Computed values

When rhombohedral Ca1 F1 Ge1 [R-3m] (300 K) is calculated with r²SCAN, the lattice thermal conductivity κL is 4.0 W/m-K, the isotopically pure lattice thermal conductivity is 4.1 W/m-K, the κph with boundary scattering for 100 nm grains is 2.9 W/m-K, the lattice thermal diffusivity is 1.9 mm²/s, the constant-volume heat capacity is 2.08 MJ/(m³ K) and the heat-capacity-weighted relative anharmonic linewidth (% of phonon frequency) is 3.1.
When tetragonal Ba4 Ga4 Se12 Sn1 [P-42_1c] (300 K) is calculated with r²SCAN+rVV10, the lattice thermal conductivity κL is 0.93 W/m-K, the isotopically pure lattice thermal conductivity is 0.94 W/m-K, the κph with boundary scattering for 100 nm grains is 0.75 W/m-K, the lattice thermal diffusivity is 0.67 mm²/s, the constant-volume heat capacity is 1.38 MJ/(m³ K) and the heat-capacity-weighted relative anharmonic linewidth (% of phonon frequency) is 1.6.
We ran r²SCAN on tetragonal O4 Sn1 Zr1 [I-4m2] (300 K) and found that its κ_lat (a axis) is 23 W/m-K, its b-axis lattice thermal conductivity is 23 W/m-K and its phonon thermal conductivity parallel to c is 12 W/m-K.
When Cd2TeS [P-4m2] (at 300 K) is calculated with r²SCAN+rVV10, the κ_lat (a axis) is 4.1 W/m-K, the b-axis lattice thermal conductivity is 4.1 W/m-K and the phonon thermal conductivity parallel to c is 3.3 W/m-K.
When ullmannite-type IrSbSe (300 K) is calculated with r²SCAN, the lattice thermal conductivity κL is 16 W/m-K, the isotopically pure lattice thermal conductivity is 16 W/m-K, the κph with boundary scattering for 100 nm grains is 7.4 W/m-K, the lattice thermal diffusivity is 8.2 mm²/s, the constant-volume heat capacity is 1.94 MJ/(m³ K) and the heat-capacity-weighted relative anharmonic linewidth (% of phonon frequency) is 0.24.
We ran r²SCAN+rVV10 on tetragonal Pr1 Rb1 Te4 [P4/nbm] (300 K) and found that its κ_lat (a axis) is 1.6 W/m-K, its b-axis lattice thermal conductivity is 1.6 W/m-K and its phonon thermal conductivity parallel to c is 0.60 W/m-K.
When Cd2GeSiP4 [I-4] (at 300 K) is calculated with r²SCAN, the κ_lat (a axis) is 13 W/m-K, the b-axis lattice thermal conductivity is 13 W/m-K and the phonon thermal conductivity parallel to c is 12 W/m-K.
When triclinic Mg1 O10 V4 [P-1] (600 K) is calculated with r²SCAN+U, the κ_lat (a axis) is 3.8 W/m-K, the b-axis lattice thermal conductivity is 4.7 W/m-K and the phonon thermal conductivity parallel to c is 4.7 W/m-K.
We ran r²SCAN+U on BaMn2(PO4)2 [R-3] (at 600 K) and found that its lattice thermal conductivity κL is 1.4 W/m-K, its isotopically pure lattice thermal conductivity is 1.4 W/m-K, its κph with boundary scattering for 100 nm grains is 1.3 W/m-K, its lattice thermal diffusivity is 0.48 mm²/s, its constant-volume heat capacity is 2.89 MJ/(m³ K) and its heat-capacity-weighted relative anharmonic linewidth (% of phonon frequency) is 5.5.
We ran r²SCAN on β-SrHfS3 (300 K) and found that its κ_lat (a axis) is 2.4 W/m-K, its b-axis lattice thermal conductivity is 2.3 W/m-K and its phonon thermal conductivity parallel to c is 1.9 W/m-K.
When rhombohedral Dy1 O2 Rb1 [R-3m] (600 K) is calculated with r²SCAN, the κ_lat (a axis) is 4.3 W/m-K, the b-axis lattice thermal conductivity is 4.3 W/m-K and the phonon thermal conductivity parallel to c is 2.0 W/m-K.
When monoclinic Sb1 Se1 Te1 [C2/m] (300 K) is calculated with r²SCAN+rVV10, the lattice thermal conductivity κL is 1.2 W/m-K, the isotopically pure lattice thermal conductivity is 1.2 W/m-K, the κph with boundary scattering for 100 nm grains is 0.93 W/m-K, the lattice thermal diffusivity is 0.90 mm²/s, the constant-volume heat capacity is 1.32 MJ/(m³ K) and the heat-capacity-weighted relative anharmonic linewidth (% of phonon frequency) is 7.4.
We ran r²SCAN on monoclinic O8 P2 Sn1 Ti1 [P2_1/m] (300 K) and found that its κ_lat (a axis) is 3.0 W/m-K, its b-axis lattice thermal conductivity is 3.5 W/m-K and its phonon thermal conductivity parallel to c is 2.1 W/m-K.
When orthorhombic B3 Bi1 O6 [Pca2_1] (600 K) is calculated with r²SCAN, the κ_lat (a axis) is 2.7 W/m-K, the b-axis lattice thermal conductivity is 2.9 W/m-K and the phonon thermal conductivity parallel to c is 4.2 W/m-K.
When orthorhombic Ba3 Ga2 N4 [Pnna] (300 K) is calculated with r²SCAN, the lattice thermal conductivity κL is 2.0 W/m-K, the isotopically pure lattice thermal conductivity is 2.1 W/m-K, the κph with boundary scattering for 100 nm grains is 1.7 W/m-K, the lattice thermal diffusivity is 1.1 mm²/s, the constant-volume heat capacity is 1.94 MJ/(m³ K) and the heat-capacity-weighted relative anharmonic linewidth (% of phonon frequency) is 2.5.
When orthorhombic Ba2 Mn1 Sc1 Te5 [Cmc2_1] (300 K) is calculated with r²SCAN+rVV10 (remark: metallic, and in good metals electrons carry most of the heat; the lattice part leaves out scattering by electrons, so may be too high), the lattice thermal conductivity κL is 0.93 W/m-K, the isotopically pure lattice thermal conductivity is 0.94 W/m-K, the κph with boundary scattering for 100 nm grains is 0.76 W/m-K, the lattice thermal diffusivity is 0.78 mm²/s, the constant-volume heat capacity is 1.19 MJ/(m³ K) and the heat-capacity-weighted relative anharmonic linewidth (% of phonon frequency) is 2.3.
When orthorhombic Ge1 O4 Pb1 Sr1 [P2_12_12_1] (600 K) is calculated with r²SCAN, the lattice thermal conductivity κL is 0.97 W/m-K, the isotopically pure lattice thermal conductivity is 0.97 W/m-K, the κph with boundary scattering for 100 nm grains is 0.87 W/m-K, the lattice thermal diffusivity is 0.39 mm²/s, the constant-volume heat capacity is 2.48 MJ/(m³ K) and the heat-capacity-weighted relative anharmonic linewidth (% of phonon frequency) is 7.4.
We ran r²SCAN+rVV10 on trigonal Al1 As1 S1 Si1 [P3m1] (600 K) and found that its κ_lat (a axis) is 21 W/m-K, its b-axis lattice thermal conductivity is 21 W/m-K and its phonon thermal conductivity parallel to c is 1.4 W/m-K.
When KTbS2 [R-3m] (at 300 K) is calculated with r²SCAN+rVV10, the lattice thermal conductivity κL is 5.1 W/m-K, the isotopically pure lattice thermal conductivity is 5.2 W/m-K, the κph with boundary scattering for 100 nm grains is 3.6 W/m-K, the lattice thermal diffusivity is 3.4 mm²/s, the constant-volume heat capacity is 1.51 MJ/(m³ K) and the heat-capacity-weighted relative anharmonic linewidth (% of phonon frequency) is 1.4.
We ran r²SCAN+U on rhombohedral Mn1 O3 Zr1 [R3c] (300 K) and found that its κ_lat (a axis) is 6.9 W/m-K, its b-axis lattice thermal conductivity is 6.9 W/m-K and its phonon thermal conductivity parallel to c is 7.6 W/m-K.
When Lu(OH)2Cl [Pnma] (at 300 K) is calculated with r²SCAN+rVV10, the κ_lat (a axis) is 2.4 W/m-K, the b-axis lattice thermal conductivity is 8.9 W/m-K and the phonon thermal conductivity parallel to c is 5.0 W/m-K.
When Rb2Mn3Se4 [Ibam] (at 300 K) is calculated with r²SCAN+rVV10, the κ_lat (a axis) is 1.7 W/m-K, the b-axis lattice thermal conductivity is 1.6 W/m-K and the phonon thermal conductivity parallel to c is 1.0 W/m-K.
When monoclinic Dy1 Nb1 O4 [C2/c] (600 K) is calculated with r²SCAN, the κ_lat (a axis) is 2.9 W/m-K, the b-axis lattice thermal conductivity is 2.4 W/m-K and the phonon thermal conductivity parallel to c is 3.0 W/m-K.
We ran r²SCAN on orthorhombic B4 In1 O7 [Pmn2_1] (600 K) and found that its lattice thermal conductivity κL is 4.1 W/m-K, its isotopically pure lattice thermal conductivity is 4.2 W/m-K, its κph with boundary scattering for 100 nm grains is 3.7 W/m-K, its lattice thermal diffusivity is 1.0 mm²/s, its constant-volume heat capacity is 3.96 MJ/(m³ K) and its heat-capacity-weighted relative anharmonic linewidth (% of phonon frequency) is 2.7.
We ran r²SCAN on orthorhombic Co1 Cu1 S4 Sn1 [Imma] (600 K) and found that its κ_lat (a axis) is 3.7 W/m-K, its b-axis lattice thermal conductivity is 3.5 W/m-K and its phonon thermal conductivity parallel to c is 3.4 W/m-K.
When Ba2HfO4 [I4/mmm] (at 300 K) is calculated with r²SCAN, the κ_lat (a axis) is 5.0 W/m-K, the b-axis lattice thermal conductivity is 5.0 W/m-K and the phonon thermal conductivity parallel to c is 3.5 W/m-K.
We ran r²SCAN+U on Y3VO6 [R-3] (at 300 K) and found that its κ_lat (a axis) is 4.6 W/m-K, its b-axis lattice thermal conductivity is 4.6 W/m-K and its phonon thermal conductivity parallel to c is 4.3 W/m-K.
When monoclinic ordered ZnSiAs1.5P0.5 [C2] (300 K) is calculated with r²SCAN, the κ_lat (a axis) is 20 W/m-K, the b-axis lattice thermal conductivity is 20 W/m-K and the phonon thermal conductivity parallel to c is 21 W/m-K.
We ran r²SCAN on orthorhombic Ba1 O5 Si2 [Pnma] (300 K) and found that its κ_lat (a axis) is 1.5 W/m-K, its b-axis lattice thermal conductivity is 2.8 W/m-K and its phonon thermal conductivity parallel to c is 3.0 W/m-K.
We ran r²SCAN on orthorhombic Nd2 S5 Sn1 [Pbam] (600 K) and found that its lattice thermal conductivity κL is 1.4 W/m-K, its isotopically pure lattice thermal conductivity is 1.5 W/m-K, its κph with boundary scattering for 100 nm grains is 1.3 W/m-K, its lattice thermal diffusivity is 0.79 mm²/s, its constant-volume heat capacity is 1.83 MJ/(m³ K) and its heat-capacity-weighted relative anharmonic linewidth (% of phonon frequency) is 4.7.
We ran r²SCAN+rVV10 on stannite Cu2HgSiTe4 (300 K) and found that its κ_lat (a axis) is 2.8 W/m-K, its b-axis lattice thermal conductivity is 2.8 W/m-K and its phonon thermal conductivity parallel to c is 2.0 W/m-K.
We ran r²SCAN on cubic Ir7 Ta1 [Fm-3m] (600 K) (remark: metallic, and in good metals electrons carry most of the heat; by r2SCAN, their part is 66 W/(m K) at 300 K; the lattice part leaves out scattering by electrons, so may be too high) and found that its lattice thermal conductivity κL is 8.8 W/m-K, its isotopically pure lattice thermal conductivity is 8.8 W/m-K, its κph with boundary scattering for 100 nm grains is 7.1 W/m-K, its lattice thermal diffusivity is 3.1 mm²/s, its constant-volume heat capacity is 2.82 MJ/(m³ K) and its heat-capacity-weighted relative anharmonic linewidth (% of phonon frequency) is 0.72.